First-principles data

diamond (C), substitutional Ir, -1 charge state, excluding phonon scattering by free carriers; PBEsol (partly with r2SCAN force constants) + T-matrix and Boltzmann transport (remark: the same calculation in r2SCAN missed its lab check on dopants that give free carriers; from a small supercell, whose images affect the defect strongly; the force constants are rough); κ_L at room temperature with 1 × 10¹⁷ defects/cm³ 2270 W/(m K); lattice thermal conductivity at room temperature for a defect concentration of 1 × 10¹⁸ cm⁻³ 2050 W/(m K); k_L (300 K, defect conc. 1e19 cm⁻³) 1240 W/(m K); κ_L at room temperature with 1 × 10²⁰ defects/cm³ 350 W/(m K)
initially bare monoclinic ZrO2(-111), then modified (O replaced by 2 F: 0.8 per nm²), recoil ejection of F from the surface, kick along the outward normal to the F atom, which has 2 F-Zr bonds to the surface and lies 0.18 Å below the highest atom, 1.33 nm² cell at 0 K, one trajectory after a recoil of 8.194 eV; r2SCAN molecular dynamics (remark: the fragment may still share charge with the slab where its flight was stopped); increase in potential energy at t = 55.68 fs 5.79 eV
F-decorated V_S near the interface between amorphous SiO2 and monolayer MoS2, 1.5 Å inside the MoS2 monolayer, measured from interface 1; HISS (remark: one site in one model; not checked against measurements); passivation reaction energy (negative if exothermic) exchanging atoms with F2 molecules at a Fermi level at mid-gap of monolayer MoS2 -3.79 eV; passivation reaction energy (negative if exothermic) from HF, releasing 1/2 H2 (Fermi level at mid-gap of monolayer MoS2) -0.75 eV
α-Al2O3 in No. 167, Hf-O pair (Hf_Al–O_i), charge +2, spin 1/2, about C1 symmetry, nucleus: Al with 6 O at 1.75 to 1.93 Å, 1.78 Å from the atom with the most spin; HSE06 (remark: the isotropic part lacks core polarization); smallest-magnitude principal component of A(²⁷Al) -22.4 MHz; intermediate-magnitude principal component of A(²⁷Al) -25.1 MHz; principal ²⁷Al hyperfine coupling of largest magnitude -25.5 MHz
N2OSi2 in No. 36, substitutional vanadium on the Si site, charge -1, spin 1, about C1 symmetry, nucleus: Si with 1 O at 1.64 Å and 3 N at 1.67 to 1.74 Å, 3.0 Å from the atom with the most spin, mean of 2 alike; DD-PBE0 on HSE06 geometries (remark: the isotropic part lacks core polarization); isotropic ²⁹Si hyperfine parameter A_iso -11.3 MHz; ²⁹Si anisotropic hyperfine parameter b (with A∥ = a + 2b) -0.79 MHz
amorphous ternary oxide containing indium and gallium in a mole ratio of 1 to 5, O atom (bonded to 3 Ga; 3.39 Å from the defect) at interstitial H (charge -1; as a hydroxyl; nearest metals Ga at 2.6 Å, In at 2.7 Å, Ga at 2.8 Å, Ga at 2.9 Å and Ga at 3.2 Å); LAK on r2SCAN geometries (remark: such values missed their lab check; a learned potential made the glass; metals trap two of the electrons, and in HSE06 such forms are almost never as stable as charge +1; includes a lasting rearrangement of the glass); ¹⁷O C_Q 4.68 MHz
added fluorine atom in amorphous W2C, in one cell, at the most stable site, with nearby atoms W 2.01, W 2.16, C 2.45 Å away; r2SCAN (remark: a most stable site has a host atom moved to another place, and a lower one may have been missed; a learned potential made the glass); atoms-in-molecules (AIM) net charge on the F atom -0.76 e; estimated fluorine partial volume v_F 9.1 Å^3; largest displacement of any host atom (here C) 2.88 Å
alpha-cristobalite SiO2 (101) surface carrying 4.9 × 10¹⁴ single silanols/cm², band of the Hf-Cl stretch of Cl bonded to Hf (2 modes per cell) at the reacting site after the step O-HfCl3* + H2O2 → O-HfCl2(OOH)* + HCl (earlier: HfCl4 binds at O-H and loses Cl as HCl), cell covering 1.6 square nanometres; PBEsol (remark: not checked against measurements; the product may have lower forms; less sure, as it couples to atoms that were held); IR intensity per cell with the field normal to the surface 37 km/mol
a-InGaZnO4 cooled at a rate of 270 × 10¹² K/s, Ga atom (bonded to 4 O; 2.97 Å from the defect) at interstitial H (charge +1; as a hydroxyl; nearest metals Zn at 2.3 Å, Zn at 2.5 Å, Ga at 2.7 Å, Ga at 3.0 Å and In at 3.0 Å); HSE06 on r2SCAN geometries (remark: such values missed their lab check; a learned potential made the glass); ⁷¹Ga quadrupolar coupling constant C_Q 14.6 MHz
CH3C(CH2)CH3* → CH3C(CH)CH3* + H* on D0₂₃-ZrAl3(110), Al-terminated; RPBE//rev-vdW-DF2; energy barrier for the surface reaction from the adsorbed initial state 1.57 eV; transition-state energy relative to the gas-phase reactant 1.50 eV
Ga vacancy with added 3 H near the interface of pseudomorphic Al0.25Ga0.75N on GaN(0001), 4.2 Å into the Al0.25Ga0.75N from interface 1, the Ga face, (0001), of GaN against Al0.25Ga0.75N; r2SCAN (remark: one site in one model; the defect moves or rebonds away from this site; not checked against measurements); binding energy (positive if bound) relative to 3 separate atoms of interstitial H 5.0 Å into the Al0.25Ga0.75N (Fermi level at the VBM of GaN) 6.46 eV
polar o-Hf0.5Zr0.5O2 co-doped on the cation sublattice with La (6.25%) and W (3.12%), zero stress, single Zr15Hf14La2WO64 SQS, homogeneous polarization switching via Pbcm, O ions crossing the cation planes; HSE06 on r2SCAN+rVV10 geometries (remark: not checked against measurements); energy barrier to polarisation reversal, ΔE_b 170.2 meV per formula unit
A-type La2O3, substitutional Ti on the La site, charge 0, spin 1/2, about Cs symmetry, nucleus: La with 7 O at 2.34 to 2.73 Å, 3.42 Å from the atom with the most spin, mean of 2 alike; PBEsol on HSE06 geometries; ∫(ρ↑ − ρ↓) dV over the atom's Voronoi cell 0.008 electrons
amorphous In-Zn oxide (In:Zn = 1:3), Zn atom (bonded to 3 O; to 4 O without the defect; 1.47 Å from the defect) at an O vacancy with one H 3.0 Å away (charge -1; as H on metal; the missing O was bonded to 1 In and 3 Zn; the metals nearest to the vacant site are Zn at 1.4 Å, Zn at 1.5 Å, In at 2.1 Å, Zn at 2.5 Å and Zn at 3.2 Å); LAK on r2SCAN geometries (remark: such values missed their lab check; a learned potential made the glass; it may ionize in a larger cell; metals trap two of the electrons, and in HSE06 such forms are almost never as stable as charge +1); ⁶⁷Zn C_Q 14.7 MHz
amorphous multicomponent oxide with In, Ga and Zn cations in a mole ratio of 1:3:2, Ga atom (bonded to 4 O; 2.41 Å from the defect) at interstitial H (charge -1; as a hydroxyl; nearest metals Ga at 2.4 Å, Zn at 2.4 Å, In at 2.7 Å, Ga at 3.0 Å and Ga at 3.0 Å); HSE06 on r2SCAN geometries (remark: such values missed their lab check; a learned potential made the glass; metals trap two of the electrons, and in HSE06 such forms are almost never as stable as charge +1); ⁷¹Ga quadrupolar coupling constant C_Q 14.8 MHz
bare Mo(110), gain peak (mostly the umbrella of CH3 bonded to Mo and Si) in the infrared difference spectrum (after less before, reacting groups only, field normal to the surface, 20 cm-1 line width) of the step SiMe3(NMe2) → SiMe3* + NMe2*, 1.1 nm² cell; r2SCAN+rVV10 (remark: such values missed their lab check in r2SCAN+rVV10; the product may have lower forms); ω_harm 1340 1/cm
ordered Hf0.5Zr0.5O2 in No. 7, Sr-vacancy pair (Sr_Hf–V_O), alloy with ordered site occupancies, energetically preferred defect structure taken separately for each charge; r2SCAN (remark: not checked against measurements); charge-state -2 relaxation volume, Fermi level pinned to the valence band edge 11.3 Å^3; V_rel (q = -2, E_F = CBM) 7.1 Å^3; dE_f/dε_∥ ((001) biaxial strain, tension positive, charge state -2, E_F = E_VBM) -172 meV/%; linear coefficient of E_f(ε) for uniaxial stress in the [100] direction, ε > 0 in tension, charge state -2, ε_F at the VBM -13 meV/%
reaction 3/2 [RhCl3]2(g) + 7/2 Si2H6(g) → Rh3Si4(s) + 3 SiHCl3(g) + 9 H2(g); RPBE//rev-vdW-DF2 (remark: this method missed its lab check, putting depositions too far uphill); ΔE_elec of reaction -16.45 eV; Δ_rG at 200 °C, p_i = 1 bar for every gas -19.74 eV; Δ_rG at 300 °C, p_i = 1 bar for every gas -20.34 eV; Δ_rG at 400 °C, p_i = 1 bar for every gas -20.96 eV
solid Zr(C11H23N2)(C5Me5)Cl2 (C11H23N2 has SMILES CCN=C([N-]C(C)(C)C)C(C)(C)C), P21/c molecular crystal, primitive cell of 8 formula units, disorder represented by an ordered model; PBE0-D4//rev-vdW-DF2 (remark: the same calculation in rev-vdW-DF2 missed its lab check on differences between like compounds); ΔE_sub (static, no vibrations) 121.3 kJ mol⁻¹; sublimation enthalpy at 298 K, estimated as the static lattice energy magnitude minus 2RT 116.4 kJ mol⁻¹; D4 dispersion contribution to the static sublimation energy 132.4 kJ mol⁻¹
gaseous Re(NH2), name: amidorhenium; binary-encounter-Bethe (BEB) theory on G0W0 levels//ωB97X-D3(BJ) (remark: not checked against measurements); total ionization cross section at an incident electron energy of 8 eV 0.321 Å²; total ionization cross section at an incident electron energy of 10 eV 1.19 Å²; total ionization cross section at an incident electron energy of 12 eV 2.40 Å²; total ionization cross section at an incident electron energy of 15 eV 4.05 Å²; total ionization cross section at an incident electron energy of 20 eV 6.26 Å²; total ionization cross section at an incident electron energy of 30 eV 8.75 Å²
N diffusion toward the bulk at the Si/Ti-terminated (131) face of TiSi2 in the C54 phase, axes a < b < c, the most weakly bound atom of an adsorbed layer of 5.4 N atoms/nm² (4 per cell), with the others left on the surface, from its most stable site up to 2.15 Å deep to that 2.15 to 4.3 Å deep; r2SCAN+rVV10 on rescaled rev-vdW-DF2 geometries (remark: not checked against measurements; metastable, as a structure with a displaced host atom lies lower); overall ΔE‡ (no ZPE correction) 2.15 eV
AsGa, N-Se pair (N_As–Se_As), charge 0, spin 1/2, about Cs symmetry, nucleus: Ga with 1 N at 2.04 Å, 2 As at 2.50 Å and 1 Se at 2.70 Å, with the most spin; HSE06 (remark: this charge is never the stable one; the cell is far too small for this state); ∫(ρ↑ − ρ↓) dV over the atom's Voronoi cell 0.099 electrons; s-orbital spin population in the atom's PAW sphere 0.075 electrons; spin-up minus spin-down p occupation in the atom's PAW sphere 0.004 electrons; atomic d spin population ρ_d (PAW sphere) 0.006 electrons
first intermediate in the aqueous oxidation of the Si-H bond of SiH(OH)2-H by peracetic acid, 3 further explicit waters, etchant at 1 mol/L, multistep oxidation; at this point: adduct; ωB97M-V/SMD//B3LYP-D4; Wiberg bond order between the central Si and the leaving H 0.84; q_IAO(central Si) 1.34 e; IAO atomic charge on the departing H atom -0.22 e
monoclinic HfO2 in No. 14, S-S pair (S_O–S_O), charge -1, spin 1/2, on the O site with 3 Hf at a mean 2.08 Å and the O site with 3 Hf at a mean 2.08 Å, about C1 symmetry, nucleus: S with 4 Hf at 2.40 to 3.09 Å and 1 O at 2.72 Å, part of the defect, 2.41 Å from the atom with the most spin; HSE06 (remark: the isotropic part lacks core polarization); ³³S principal hyperfine coupling constant of smallest magnitude 1.65 MHz; ³³S HFC tensor principal component (intermediate in magnitude) 2.27 MHz; largest-magnitude principal component of A(³³S) 2.70 MHz